First-principles data

In3GaAs4 (space group R3m), neutral Ga vacancy (site 1 of 2), 48-atom cell / hybrid DFT (HSE06) / computed HOMO-LUMO gap 0.000 eV
CdCu2SSe3Sn (space group Cm), substitutional chlorine impurity at the selenium site (Cl_Se) (site 2 of 2), 1 out of 12 / hybrid DFT (HSE06) / computed HOMO-LUMO gap 0.434 eV / total spin magnetic moment of the cell 1 μ_B / highest spin magnetic moment among all atomic sites 0.168 μ_B